First-principles data

ωB97X-D3(BJ) run on gaseous CoCl2(py)⁻, triplet, anion of: dichloro(pyridine)cobalt finished: zero-point energy correction = 2.521 eV
rev-vdW-DF2 run on surface dissociation step H2O* + * → OH* + H* on Al/Ir-terminated IrAl(110) (remark: not checked against measurements) finished: ΔrE for separately adsorbed species = -0.61 eV
PBE0-D3(BJ)/SMD//B3LYP-D4 with 12 explicit outer waters run on formation of [Zn(C6H5O)(H2O)5]⁺ from [Zn(H2O)6]²⁺ and C6H5O⁻ with release of H2O in aqueous solution, ligand, in any protonation state: phenolate (remark: the same calculation in ωB97M-V/SMD missed its lab check; the method's mean absolute error on like measurements is 2.2 log units) finished: log K for binding at 25 °C = 3.5
GGA-PBEsol run on pseudomorphic Mo film on Au(111) (remark: the same calculation in r2SCAN+rVV10 missed its lab check on wetting) finished: energy cost per film atom of growing monolayer 1 from strain-free bulk metal (negative when wetting is favoured) = 1.54 eV, formation energy per atom of monolayer 2 relative to the unstrained bulk metal = -0.16 eV, formation energy per atom of monolayer 3 relative to the unstrained bulk metal = 0.42 eV, formation energy of the first monolayer per unit area, from the bulk metal and the bare substrate = 3.42 J m-2, −E_ads per atom for the first monolayer, relative to free atoms (positive = bound) = 5.58 eV, energy per atom for the first ML to go subsurface, under the outermost substrate layer = -0.82 eV
r2SCAN ΔSCF run on amorphous multicomponent oxide with In, Ga and Zn cations in a mole ratio of 4:1:1, In atom (with a share of the trapped electrons; neighbours O at 2.11, 2.14, 2.26 and 2.35 Å; H at 2.25 Å; nearest metal In at 2.90 Å; 1.99 Å from the defect) at an O vacancy holding one H (charge -1; as H on metal; the missing O was bonded to 4 In; nearest metals In at 1.8 Å, In at 2.0 Å, In at 2.6 Å, In at 2.8 Å and In at 3.4 Å) (remark: not checked against measurements; a learned potential made the glass; it may ionize in a larger cell; metals trap two of the electrons, and in HSE06 such forms are almost never as stable as charge +1; without the cell's charged background, about 0.2 eV higher per unit of positive charge) finished: In 3d core-level binding energy shift relative to the In average in the defect-free film = -0.41 eV
rev-vdW-DF2 run on P adatom on the mixed Al/Sc-terminated Al3Sc(111) surface, 1.1 P/nm², most stable site finished: lowest of three vibrational eigenfrequencies with only the P atom free to move = 199 1/cm, intermediate frequency among the three frozen-host vibrational modes of the phosphorus atom = 235 1/cm, P vib. freq. (fixed host, max. of 3 modes) = 240 1/cm
r2SCAN+rVV10 run on OH-terminated amorphous Ta2O5 (4.7 OH nm⁻²), reaction [C4H9S]* + MoCl5 → Cl* + [C4H9S]MoCl4 at a full inhibitor layer of butanethiol (bound by BuSH + OH* → C4H9S* + H2O; 3.1 per nm²), 1.27 nm² supercell (remark: not checked against measurements; one patch of a glass that a learned potential made; other bonds change too; the separated products may be too high; the slab has a lower form) finished: overall energy change of reaction from isolated reactants to isolated products = -0.49 eV
r²SCAN run on amorphous multicomponent oxide with In, Ga and Zn cations in a mole ratio of 2:1:2, Zn atom (neighbours O at 1.97, 2.01 and 2.03 Å; H at 1.61 Å; nearest metal Ga at 3.05 Å; 1.61 Å from the defect) at an O vacancy holding two H (charge +2; as one H on metal and a hydroxyl; the missing O was bonded to 2 In, 1 Ga and 1 Zn; nearest metals Zn at 1.9 Å, In at 2.2 Å, Ga at 2.4 Å, In at 2.6 Å and Zn at 3.2 Å) (remark: such values missed their lab check; a learned potential made the glass) finished: C_Q(⁶⁷Zn) = -19.3 MHz, quadrupole asymmetry parameter η = 0.86
HSE06 on r2SCAN geometries run on non-crystalline Ga-Zn oxide of metal composition Ga:Zn = 5:1, metal with the most spin at an O vacancy (charge +1) (remark: not checked against measurements; a learned potential made the glass; this method's Ga and In couplings were 30 to 70% too small in two measured radicals; the isotropic part lacks core polarization; such forms are almost never the stable ones; some sites may ionize in a larger cell; some sites aren't minima in HSE06) finished: isotropic ⁶⁹Ga hyperfine coupling (mean over 29 sites where that is Ga) = 2396 MHz, isotropic ⁶⁹Ga hyperfine coupling (lowest of 29 sites where that is Ga) = 684 MHz, isotropic ⁶⁹Ga hyperfine coupling (highest of 29 sites where that is Ga) = 4409 MHz, scatter (1σ) of the isotropic ⁶⁹Ga hyperfine coupling (over 29 sites where that is Ga) = 1015 MHz, isotropic ⁶⁹Ga hyperfine coupling (mean over the 22 sites where it's bonded to 3 O) = 2515 MHz, isotropic ⁶⁹Ga hyperfine coupling (mean over the 7 sites where it's bonded to 4 O) = 2023 MHz
TASK on r2SCAN geometries run on GaAs:Si (F-43m, N_Si = 3.4×10²⁰ cm⁻³, 1.56% of As sites), periodic charge-neutral doping, pristine r2SCAN lattice constants, SOC not included (remark: not checked against measurements) finished: Fermi-surface band velocity as a fraction of the undoped band's, corrected for folding by the dopant superlattice = 0.98, spectral weight of the band crossing EF after unfolding = 92 %, Si character of the band at the Fermi surface = 3.0 %, contribution of the replaced host atom to the band at the Fermi surface before doping = 1.2 %
a collision-limit estimate on PBE0-D3(BJ) run on gas-phase reaction HfCl2(NH2)2 → HfCl(NH2)2 + Cl (remark: not checked against measurements) finished: maximum possible log10 k∞ at 200 °C, k∞ in s⁻¹ = -39.7, maximum possible log10 k∞ at 300 °C, k∞ in s⁻¹ = -29.9, maximum possible log10 k∞ at 400 °C, k∞ in s⁻¹ = -23.0
r2SCAN ΔSCF on r2SCAN+rVV10 geometries run on O(2×2)/Ru(0001) surface with hcp-site O at 1/4 ML coverage, C atom (in C9H9O3Ru; bonded to O and Ru) of the adsorbed product of the step Ru(dmbd)(CO)3 → C9H9O3Ru* + H* (Ru(dmbd)(CO)3 dissociates at a C-H bond of one of the diene's methyls; dmbd = 2,3-dimethylbutadiene), surface coverage 0.99 nm⁻² (remark: not checked against measurements; the product may have lower forms) finished: chemical shift ΔEb of the C 1s photoelectron line, aligned to vacuum by adding the pre-adsorption work function and referred to C attached to O and Ru in gas-phase Ru(dmbd)(CO)3 = -1.04 eV, initial-state part of the C 1s shift (relative to C bonded to O and Ru in gaseous Ru(dmbd)(CO)3, after adding the adsorbate-free surface's work function) = 1.30 eV, final-state (screening) part of the C 1s shift (relative to C bonded to O and Ru in gaseous Ru(dmbd)(CO)3, after adding the adsorbate-free surface's work function) = -2.34 eV
harmonic transition-state theory on optB88-vdW//rev-vdW-DF2 run on reaction AlCpCl* → AlCl* + (Cp)* on Al/Ni-terminated NiAl(110) (remark: the same calculation in rev-vdW-DF2 missed its lab check on barriers) finished: log₁₀ of the forward rate constant kf (s⁻¹) at 200 °C = 6.9, log₁₀ of the forward rate constant kf (s⁻¹) at 300 °C = 7.8, log₁₀ of the forward rate constant kf (s⁻¹) at 400 °C = 8.4, 300 °C reverse rate constant per site at unit coverages, log10(k/s⁻¹) = 11.2
PBEsol + Boltzmann transport with a constant relaxation time run on orthorhombic ZrPdGe (Pnma, #62), r2SCAN-relaxed structure, b < a < c (remark: the same calculation in r2SCAN missed its lab check on Hall coefficients for a constant mean free path; its Fermi surface is small, so slight doping could change this greatly) finished: ordinary Hall coefficient R0 at 295 K in a weak field parallel to a (negative for electron-like carriers) = -215 ×10⁻¹⁰ m³/C, initial slope dρ_H/dB of the ordinary Hall resistivity for B ∥ b at 295 K (negative if electron-like) = 73.3 ×10⁻¹⁰ m³/C, RH (ordinary, B → 0, B ∥ c, T = 295 K, negative if electron-like) = 56.1 ×10⁻¹⁰ m³/C, direction-averaged ordinary low-field Hall coefficient RH at 295 K (negative for electrons) = -28.5 ×10⁻¹⁰ m³/C
LAK on r2SCAN geometries run on amorphous InGaZnO4, Zn atom (bonded to 4 O; 3.91 Å from the defect) at an O vacancy holding one H (charge +1; as H on metal; the missing O was bonded to 1 In, 1 Ga and 1 Zn; nearest metals In at 1.9 Å, Ga at 2.3 Å, Zn at 2.4 Å, In at 2.8 Å and In at 3.4 Å) (remark: such values missed their lab check; a learned potential made the glass) finished: C_Q(⁶⁷Zn) = -14.8 MHz
r2SCAN+rVV10 run on HNEt2 adsorbed on fluorinated α-Al2O3(0001), with 15.3 bridging F per nm², coverage 0.73 per nm², intact finished: surface deformation energy = 0.01 eV, deformation energy of the adsorbate = 0.01 eV, interaction energy of the deformed adsorbate and surface = -0.43 eV, Ec^nl contribution to E_ads = -0.29 eV
PBE0-D3(BJ)//ωB97X-D3(BJ) run on the gas-phase dissociative electron attachment e⁻ + BaS → Ba + S⁻ (remark: not checked against measurements) finished: Eth (thermochemical, 0 K) = 2.55 eV
r²SCAN run on substitutional hydrogen on an oxygen site, H_O, in amorphous indium gallium zinc oxide (In:Ga:Zn = 1:2:1), charge state 0, H bonded to Ga (1.59 Å) and In (1.97 Å), closest O 2.64 Å away from H (remark: a learned potential made the glass) finished: Bader charge of the hydrogen atom = -0.45 e
optB88-vdW//rev-vdW-DF2 run on breakup of surface-bound CH3CH(CH3)OH into surface-bound CH3CH(CH3)O and H fragments on (021)-oriented, Si-terminated C49 TiSi2 (crystal axes chosen so that a < c < b) (remark: the same calculation in rev-vdW-DF2 missed its lab check) finished: Ea from the adsorbed reactant = 0.41 eV, apparent activation barrier, referenced to the gas-phase reactant = -0.29 eV
GGA-PBEsol run on Sc4NCl6 (Pbam), r2SCAN structure, axes c < a < b finished: Sharvin conductance per unit area through the (111) plane = 0.256 ×10¹⁵ S/m²
B3LYP-D4/C-PCM with no outer waters run on water-solvated [As(C6H4O2)(OH)] complex, trigonal pyramidal, singlet, ligand bound by 2 phenolic O; ligand, in any protonation state: catecholate finished: highest harmonic frequency = 3752 1/cm
r2SCAN+rVV10 run on hydrogenated amorphous silicon nitride (SiN:H) with 20% H (modelled as Si44N62H26), one CH4 molecule, at one cell's bottleneck, in a ring of 9 Si and 9 N atoms, centred 1.23 Å from the nearest atom of the undisturbed glass, closest contact H to H 1.59 Å, at the transition state (remark: the glass is a bond-switching model) finished: net charge of the molecule from Bader analysis = -0.04 e, largest bond distance within the molecule = 1.090 Å, largest atomic displacement u_max (glass atoms only) = 1.02 Å, glass strain energy = 1.11 eV
LDA run on antipolar orthorhombic Pbca Hf0.75Zr0.25O2 with 4.69% uncompensated O vacancies on the O sites, cell and ions relaxed to zero stress, single Hf24Zr8O61 SQS cell (remark: not checked against measurements) finished: relative energy with respect to the ferroelectric Pca2_1 phase = -17.7 meV per formula unit
r2SCAN+rVV10 run on amorphous Si3N4 with 4.3×10¹⁴ cm⁻² NH2 and 4.3×10¹⁴ cm⁻² NH, reaction N-[C3H7Cl2Si]* + HfCl4 → N-HfCl3* + [C3H7Cl2Si]Cl at a full inhibitor layer of trichloro(propyl)silane (bound by Si(nPr)Cl3 + H* → SiC3H7Cl2* + HCl; 2.6 per nm²), less one molecule per cell,, 1.16 nm² supercell (remark: an unconfirmed saddle; one patch of a glass that a learned potential made; the slab has a lower form) finished: d(Si–Cl) of the reacting pair at the TS = 2.15 Å, d(Hf–N) of the reacting pair at the TS = 2.22 Å, d(Si–N) of the reacting pair at the TS = 2.17 Å, d(Hf–Cl) of the reacting pair at the TS = 3.37 Å